When BaCu2S2 [C2/m] (gap: HSE06, wavelength: 589, thickness: 500) is calculated with r²SCAN with independent particles and HSE06's gap, the independent-particle electronic dielectric constant is 6.55.